Calculated properties

With ωB97M-V//ωB97X-D3(BJ), we obtain for the gas-phase abstraction Rh(EtCp)(chd) + CH3 → Rh(cyclo[C(CH2CH2)CHCHCHCH])(chd) + CH4 (chd: 1,3-cyclohexadiene) (remark: this method missed its lab check on activation energies) an activation enthalpy at 298 K (from separated reactants, doublet path) of 53.7 kJ/mol.
With r2SCAN-D4//ωB97X-D3(BJ), we obtain for the gas-phase protolysis Ru(CH3)Cp(CO)2 + CH3CH2OH → Ru(CH3CH2O)Cp(CO)2 + CH4 (remark: the same calculation in ωB97M-V missed its lab check on activation energies) an activation enthalpy at 298 K (from separated reactants, singlet path) of 173.0 kJ/mol.
With PW6B95-D3(BJ)//ωB97X-D3(BJ), we obtain for the exchange reaction GeH3Cl(g) + AlH3(g) → GeH4(g) + AlH2Cl(g) (remark: not checked against measurements) an activation enthalpy at 298 K (from separated reactants, singlet path) of -12.7 kJ/mol.
Calculations on the vapor-phase abstraction reaction of B(CH3)3 with oxygen atoms producing B(CH2)(CH3)2 and OH with r2SCAN-D4//ωB97X-D3(BJ) (remark: the same calculation in ωB97M-V missed its lab check on activation energies) yield an activation enthalpy at 298 K (from separated reactants, triplet path) of -25.6 kJ/mol.
Calculations on the gas-phase conversion of SiHCl2OH to SiCl2(OH)2 via protonolysis by H2O with release of H2 with PW6B95-D3(BJ)//ωB97X-D3(BJ) (remark: the same calculation in ωB97M-V missed its lab check on activation energies) yield an activation enthalpy at 298 K (from separated reactants, singlet path) of 128.5 kJ/mol.
With PBE0-D3(BJ)//ωB97X-D3(BJ), we obtain for the gas-phase silylation Co(EtCp)2 + SiH4 → Co(EtCp)(SiH3) + EtCpH (EtCpH: 1-ethylcyclopentadiene) (remark: not checked against measurements) an activation enthalpy at 298 K (from separated reactants, quartet path) of 140.1 kJ/mol.
With PW6B95-D3(BJ)//ωB97X-D3(BJ), we obtain for the gas-phase conversion of Si(CH3)4 to SiBr(CH3)3 via protonolysis by HBr with release of CH4 (remark: the same calculation in ωB97M-V missed its lab check on activation energies) an activation enthalpy at 298 K (from separated reactants, singlet path) of 130.5 kJ/mol.
Calculations on the exchange reaction RuH2(O)F2(g) + SiH4(g) → RuH3(O)F(g) + SiH3F(g) with PW6B95-D3(BJ)//ωB97X-D3(BJ) (remark: not checked against measurements; a species has a lower, rearranged form) yield an activation enthalpy at 298 K (from separated reactants, singlet path) of 20.4 kJ/mol.
With PBE0-D3(BJ)//ωB97X-D3(BJ), we obtain for the gas-phase addition Mo((CH3)3CN)2Cl2 + Si2H6 → Mo(SiH3NC(CH3)3)((CH3)3CN)(SiH3)Cl2 (remark: not checked against measurements) an activation enthalpy at 298 K (from separated reactants, singlet path) of 92.0 kJ/mol.
With ωB97M-V//ωB97X-D3(BJ), we obtain for the gas-phase protolysis Ir(cod)Cp + CH3OH → Ir(CH3O)(cod) + CpH (cod: 1,5-cyclooctadiene) (remark: this method missed its lab check on activation energies; the saddle lies below the separated products) an activation enthalpy at 298 K (from separated reactants, singlet path) of 116.0 kJ/mol.
With PBE0-D3(BJ)//ωB97X-D3(BJ), we obtain for the gas-phase oxidative addition CuCp + SiH2Cl2 → Cu(SiH2Cl)CpCl (remark: the same calculation in ωB97M-V missed its lab check on activation energies) an activation enthalpy at 298 K (from separated reactants, singlet path) of -54.3 kJ/mol.
With PW6B95-D3(BJ)//ωB97X-D3(BJ), we obtain for the exchange reaction InCl3(g) + SiH(CH3)3(g) → InHCl2(g) + SiCl(CH3)3(g) (remark: not checked against measurements) an activation enthalpy at 298 K (from separated reactants, singlet path) of 45.1 kJ/mol.
With PBE0-D3(BJ)//ωB97X-D3(BJ), we obtain for the gas-phase conversion of NbF5 to Nb(CH3CH2O)F4 via protonolysis by CH3CH2OH with release of HF (remark: the same calculation in ωB97M-V missed its lab check on activation energies; the saddle lies below the separated products) an activation enthalpy at 298 K (from separated reactants, singlet path) of -7.6 kJ/mol.
With PW6B95-D3(BJ)//ωB97X-D3(BJ), we obtain for the exchange reaction Al(CH3)2Cl(g) + BCl3(g) → Al(CH3)Cl2(g) + BCl2CH3(g) (remark: not checked against measurements) an activation enthalpy at 298 K (from separated reactants, singlet path) of 7.1 kJ/mol.
With CCSD(T)//ωB97X-D3(BJ), we obtain for the gas-phase conversion of HfI4 to Hf(PH2)I3 via protonolysis by PH3 with release of HI (remark: the same calculation in ωB97M-V missed its lab check on activation energies; its basis overbinds saddles with such heavy atoms, so the barrier is probably too low) an activation enthalpy at 298 K (from separated reactants, singlet path) of 137.6 kJ/mol.
Calculations on the gas-phase conversion of MoF6 to Mo(PH2)F5 via protonolysis by PH3 with release of HF with ωB97M-V//ωB97X-D3(BJ) (remark: this method missed its lab check on activation energies) yield an activation enthalpy at 298 K (from separated reactants, singlet path) of 129.2 kJ/mol.
With ωB97M-V//ωB97X-D3(BJ), we obtain for the gas-phase reaction Ru(C2H5)Cp(CO) + Si(NH2)(OSiH3)3 → RuH(NHSi(OSiH3)3)(C2H5)Cp(CO) (second reactant: a molecular model of an amino group on oxide; surface modeled: silicon oxynitride) (remark: not checked against measurements) an activation enthalpy at 298 K (from separated reactants, singlet path) of 64.1 kJ/mol.
With PW6B95-D3(BJ)//ωB97X-D3(BJ), we obtain for the gas-phase protolysis Rh(CH2CHCHCH2)Cp + CH3C(O)OH → Rh(CH2CHCHCH2)(CH3C(O)O) + CpH (remark: the same calculation in ωB97M-V missed its lab check on activation energies) an activation enthalpy at 298 K (from separated reactants, singlet path) of 121.4 kJ/mol.
Calculations on the gas-phase abstraction by H from Al(CH3CH(CH3)O)(CH3)2, giving Al(CH3C(CH3)O)(CH3)2 + H2 with PW6B95-D3(BJ)//ωB97X-D3(BJ) (remark: the same calculation in ωB97M-V missed its lab check on activation energies) yield an activation enthalpy at 298 K (from separated reactants, doublet path) of 4.2 kJ/mol.
With ωB97M-V//ωB97X-D3(BJ), we obtain for the gas-phase protolysis InCp + N2H4 → In(NH2NH) + CpH (remark: this method missed its lab check on activation energies; the saddle lies below the separated products) an activation enthalpy at 298 K (from separated reactants, singlet path) of 107.6 kJ/mol.
With CCSD(T)//ωB97X-D3(BJ), we obtain for the gas-phase conversion of NiCl2 to Ni(PH2)Cl via protonolysis by PH3 with release of HCl (remark: the same calculation in ωB97M-V missed its lab check on activation energies; the saddle lies below the separated products; its basis overbinds saddles with such heavy atoms, so the barrier is probably too low) an activation enthalpy at 298 K (from separated reactants, triplet path) of 83.1 kJ/mol.
Calculations on the gas-phase conversion of SiBr4 to SiBr3OCH(CH3)2 via protonolysis by CH3CH(CH3)OH with release of HBr with PW6B95-D3(BJ)//ωB97X-D3(BJ) (remark: the same calculation in ωB97M-V missed its lab check on activation energies; part of the path wasn't followed, so the barrier may be higher) yield an activation enthalpy at 298 K (from separated reactants, singlet path) of 45.4 kJ/mol.
With CCSD(T)//ωB97X-D3(BJ), we obtain for the gas-phase conversion of NbH2Cl3 to NbH3Cl2 via protonolysis by H2 with release of HCl (remark: the same calculation in ωB97M-V missed its lab check on activation energies; its basis overbinds saddles with such heavy atoms, so the barrier is probably too low) an activation enthalpy at 298 K (from separated reactants, singlet path) of 116.6 kJ/mol.
Calculations on the gas-phase reaction CH3CH2NH2 → C2H4 + NH3 with PBE0-D3(BJ) (remark: the same calculation in ωB97M-V missed its lab check on main-group barriers) yield an activation enthalpy at 298 K (one step) of 273.1 kJ/mol and an activation entropy at 298 K and 1 bar (one step) of 1 J/(mol K).